Computed values

PdCu3Ga3 in P63/m, (0001) surface, 8.3 Å film | r2SCAN | electron work function: 4.7 eV
SnNb₂MoS₈ in P3m1, #156, neutral S vacancy (site 1 of 8), simulation box of 36 atoms | r2SCAN+rVV10 (remark: doubtful) | density of electronic states g(E) within roughly 0.4 eV on either side of the Fermi level: 0.233 states/eV per atom | total spin magnetic moment of the cell: 2.309 Bohr magnetons
TaTi₂Ni₃Al₁₈ in C2, #5 | r2SCAN+rVV10 (remark: doubtful: it includes the strain energy of another functional's geometry) | E_f: -0.3 eV/atom
Cs₃PtO₄ in I4/mmm, #139 | HSE06 (remark: doubtful: the cells may be in different spin or electronic states, so their differences needn't come from the stated change) | density of electronic states g(E) within roughly 0.2 eV on either side of the Fermi level: 1.117 states/eV per atom
(100) MnP-type RhAs surface, film 14.1 angstroms in thickness | HSE06 | calculated energy gap: 0.0 eV [measured: bulk RhAs (B31, Pnma): band gap = 0 eV (a metal, no gap)]
Hf₂TaNbGe₂ in Immm, #71 | r2SCAN+SOC | density of electronic states g(E) within roughly 0.2 eV on either side of the Fermi level: 0.427 states/eV per atom
AuSn4 in I41/a, (110) surface, 4.4 Å film | optB86b-vdW (remark: doubtful) | density of electronic states g(E) within roughly 0.2 eV on either side of the Fermi level: 0.311 states/eV per atom
Cd4Zn4SSe7 in Pm, Tl substituting for Cd (site 4 of 4), 1 in 8 | r2SCAN (remark: doubtful) | total spin magnetic moment of the cell: 0.333 Bohr magnetons | maximum local spin moment: 0.067 Bohr magnetons
Pb3SnSe2Te2 in Cm, (010) surface, 6.6 Å film | HISS | VBM depth below vacuum: 4.8 eV
NbWTe₄ in Cm, #8, isolated sheet, 1L nanosheet | r2SCAN+D3(BJ) | density of electronic states g(E) within roughly 0.2 eV on either side of the Fermi level: 0.613 states/eV per atom
MgPb3S4 in C2/m, neutral Mg interstitial, 48-atom cell, from the pure elements | PBEsol (remark: doubtful) | formation energy E_f: 0.7 eV
CsRbCa₂Bi₂ in P4mm, #99 | HSE06 | elastic modulus C44: 5.70 GPa | VRH Poisson's ratio: 0.272 | longitudinal wave velocity of the polycrystalline aggregate: 2.531 km/s | polycrystalline shear wave velocity: 1.416 km/s | θD from elastic constants: 132.3 K
CaLa₂Pt₂ in P4/mbm, #127, neutral La vacancy, 30-atom cell, chemical potentials of the pure elements | HSE06 (remark: doubtful: it includes the strain energy of another functional's geometry) | formation energy E_f: 2.5 eV
LiAgPbMnCl6 in R3 | PBEsol | E_f: -1.1 eV/atom
La2Ni4GaSi3 in P-4m2, neutral Ga-on-Si antisite (4-fold site), 30-atom cell, from the pure elements | LDA (remark: doubtful: it includes the strain energy of another functional's geometry) | formation energy E_f: 0.3 eV
Ba5Ca in P4/mmm, neutral He interstitial, 24-atom cell, Ca-rich | r2SCAN+SOC (remark: doubtful: it includes the strain energy of another functional's geometry) | formation energy E_f: 0.7 eV
(110) Hf₂Zr₂NbN₅ surface in I4mm, #107, film 4.5 angstroms in thickness | HSE03 | density of electronic states g(E) within roughly 0.2 eV on either side of the Fermi level: 0.400 states/eV per atom
InGaO₃ II | TASK | calculated largest Eg near the Fermi energy: 3.244 eV | calculated electronic gap between occupied and empty levels: 3.244 eV [measured: InGaO3 (β-Ga2O3 type, C2/m): band gap = 3.3 eV (approximate)]
Hf₃N in R3̄c, #167 | r2SCAN+SOC (remark: doubtful: it includes the strain energy of another functional's geometry) | E_f: -1.0 eV/atom
(0001) Cs₂CeCl₆ surface in P3̄m1, #164, film 18.0 angstroms in thickness | PBEsol | surface energy per unit area: 0.1 J/m²
Sc5Ge3 in P63/mcm | GAM | density of electronic states g(E) within roughly 0.4 eV on either side of the Fermi level: 0.742 states/eV per atom
MgIn5Se8 in I-4m2, neutral In vacancy (4-fold site), 28-atom cell, from the pure elements | HSE06 (remark: doubtful: it includes the strain energy of another functional's geometry) | formation energy E_f: 1.1 eV
(112̄0) KN₃ surface in R3̄m, #166, film 8.3 angstroms in thickness | r2SCAN+rVV10 | EA: 0.7 eV
AgGeTaO₅ in C2/c, #15, neutral Ag vacancy, simulation box of 32 atoms | PBEsol | calculated largest Eg near the Fermi energy: 2.259 eV | calculated electronic gap between occupied and empty levels: 0.000 eV
Ti₃Nb₂Al₂ in R3̄m, #166 | PBEsol | average volume per atom: 17 Å³ per atom
(101) Ta₃Nb₂Au surface in P4/mmm, #123, film 12.6 angstroms in thickness | r2SCAN | average nearest-neighbor distance: 2.759 angstrom | slab thickness between the outermost nuclei: 11.24 angstrom | shortest nearest-neighbor distance: 2.605 angstrom
(112̄0) Fe₂Si surface in P3̄m1, #164, film 7.8 angstroms in thickness | PBEsol | surface energy per unit area: 2.5 J/m²
KLiHgF6 in P312 | PBEsol (remark: doubtful: the average over energy may be far from the value at the Fermi level itself, and can even change the other way) | density of electronic states g(E) within roughly 0.4 eV on either side of the Fermi level: 0.610 states/eV per atom
(100) Zr₂NiCu surface in P2₁/m, #11, film 9.9 angstroms in thickness | vdW-DF3-opt2 | density of electronic states g(E) within roughly 0.2 eV on either side of the Fermi level: 1.025 states/eV per atom
(101̄0) U₂Co₃Si surface in P6₃/mmc, #194, film 8.7 angstroms in thickness | LDA (remark: doubtful: it includes the strain energy of another functional's geometry) | surface energy per unit area: 2.7 J/m²
V₄CoRh₅Pt₂ in C2/m, #12 | r2SCAN | average volume per atom: 13 Å³ per atom
SrPdAl₃ in I4mm, #107 | PBEsol | average volume per atom: 21 Å³ per atom